Compound  Case  Theory  Remark  Result
bare Cu2O(111)  C atom (in CH3; bonded to 3 H, and to Cu of the surface) of reacted Hf(MeCp)2Me(OMe) (split into C13H17HfO (on O) and CH3 (on Cu)), coverage 0.81 per nm²  r2SCAN ΔSCF on r2SCAN+rVV10 geometries  its lab check passed, but had no case like this; another termination may be more stable; the surface is metastable, as it has a lower form; includes a rearrangement of the slab; other products may be lower  binding energy E$_b$ of the carbon 1s level with respect to the vacuum level of the surface without adsorbates (calibrated to one measured line) 287.95 eV
bare Si(111), with adatoms and rest atoms (2×2)  C atom (bonded to 3 H and C) of intact adsorbed acetic acid, coverage 0.65 per nm²  r2SCAN ΔSCF on r2SCAN+rVV10 geometries  the real surface's full reconstruction is left out; at best metastable, as a reacted form is lower; a bond of the surface opens  binding energy E$_b$ of the carbon 1s level with respect to the vacuum level of the surface without adsorbates (calibrated to one measured line) 289.66 eV
hydroxylated α-Al2O3(0001), with 15.3 bridging OH per nm²  C atom (in a molecule with no bond to the surface; bonded to 2 H and 2 C; one of 2 alike) of intact adsorbed Ru(EtCp)2, coverage 0.73 per nm²  HSE06 ΔSCF on r2SCAN+rVV10 geometries  its lab check passed, but had no case like this  binding energy E$_b$ of the carbon 1s level with respect to the vacuum level of the surface without adsorbates (calibrated to one measured line) 289.72 eV
hydroxyl-covered β-Ga$_2$O$_3$(010) slab with 5.8 terminal and 5.8 bridging OH per nm² of surface  C atom (in C4H10GaO3; bonded to 2 H, O and C) of the adsorbed product of the step O-GaEt2* + O3 → O-GaEt(CH2CH2-OOOH)* (earlier: GaEt3 binds at O-H and loses Et as C2H6), adsorbate coverage of 0.73 per nm²  HSE06 ΔSCF on r2SCAN+rVV10 geometries  its lab check passed, but had no case like this; the product may have lower forms  binding energy E$_b$ of the carbon 1s level with respect to the vacuum level of the surface without adsorbates (calibrated to one measured line) 291.58 eV
α-cristobalite SiO2(101) with 4.9 single silanols per nm²  C atom (bonded to 2 H, O and C; one of 4 alike) of intact adsorbed Zr(OEt)4, coverage 0.61 per nm²  r2SCAN ΔSCF on r2SCAN+rVV10 geometries  its lab check passed, but had no case like this  binding energy E$_b$ of the carbon 1s level with respect to the vacuum level of the surface without adsorbates (calibrated to one measured line) 291.77 eV
clean cubic TaN(100) in a distorted geometry  C atom (bonded to 3 C and Ru) of intact adsorbed Ru(EtCp)2, adsorbate coverage of 0.65 per nm²  PBEsol ΔSCF on r2SCAN+rVV10 geometries  its lab check passed, but had no case like this; the thin slab distorts; the surface is metastable, as it has a lower form; a lower magnetic state wasn't used; partly dissociated, with a bond stretched by over 18%; the slab is probably too thin, so it may be 0.4 eV off; a bond of the surface opens  C 1s core-level binding energy (CLBE, Fermi-level reference, aligned to one measured peak) 284.87 eV
uncovered (111) face of iridium  C atom (in C6H18N3Ti; bonded to 3 H and N; one of 6 alike) of the adsorbed product of the step Ti(NMe2)4 → Ti(NMe2)3* + NMe2*, adsorbate coverage of 0.98 per nm²  RPBE ΔSCF on r2SCAN+rVV10 geometries  its lab check passed, but had no case like this; the product may have lower forms  C 1s core-level binding energy (CLBE, Fermi-level reference, aligned to one measured peak) 285.27 eV
hydroxylated monoclinic ZrO$_2$(-111) surface (4.5 bridging OH/nm²)  C atom (in C2H6Ga; bonded to 3 H and Ga; one of 2 alike) of the adsorbed product of the step O-H* + GaMe3 → O-GaMe2* + CH4, adsorbate coverage of 0.75 per nm²  PBEsol ΔSCF on r2SCAN+rVV10 geometries  its lab check passed, but had no case like this; the product may have lower forms  binding energy E$_b$ of the carbon 1s level with respect to the vacuum level of the surface without adsorbates (calibrated to one measured line) 288.46 eV
Ge(100)-(2×1), with one OH and one H on each dimer, and every OH on the same side of the row  C atom (in C8H25HfN4; bonded to 3 H and N; C-N 1.48 Å; one of 4 alike) of reacted Hf(NMe2)4 (turned into C8H26HfN4O (with H2O from the slab, on Ge and O)), coverage 0.78 per nm²  r2SCAN ΔSCF on r2SCAN+rVV10 geometries  its lab check passed, but had no case like this; other products may be lower  binding energy E$_b$ of the carbon 1s level with respect to the vacuum level of the surface without adsorbates (calibrated to one measured line) 289.90 eV
hydroxylated wurtzite ZnO(0001) (5.6 bridging OH/nm²)  C atom (in C4H10AlO; bonded to H, O and 2 C) of the adsorbed product of the step O-H* + AlMe2(OiPr) → O-AlMe(OiPr)* + CH4, adsorbate coverage of 0.92 per nm²  r2SCAN ΔSCF on r2SCAN+rVV10 geometries  its lab check passed, but had no case like this; the slab has an unscreened polarization field; the slab's own field lowers the top's lines by roughly 0.2 eV against the substrate's; the product may have lower forms  binding energy E$_b$ of the carbon 1s level with respect to the vacuum level of the surface without adsorbates (calibrated to one measured line) 289.83 eV
uncovered (110) face of molybdenum  C atom (bonded to 2 H and 2 C; C-C 1.52 to 1.53 Å) of intact adsorbed BuPO3H2, adsorbate coverage of 0.65 per nm²  RPBE ΔSCF on r2SCAN+rVV10 geometries  its lab check passed, but had no case like this  C 1s core-level binding energy (CLBE, Fermi-level reference, aligned to one measured peak) 284.97 eV
clean RuAl(110) surface  C atom (bonded to H and 2 C, and to Al of the surface) of intact adsorbed phenol, adsorbate coverage of 1.00 per nm²  RPBE ΔSCF on r2SCAN+rVV10 geometries  its lab check passed, but had no case like this  C 1s core-level binding energy (CLBE, Fermi-level reference, aligned to one measured peak) 284.27 eV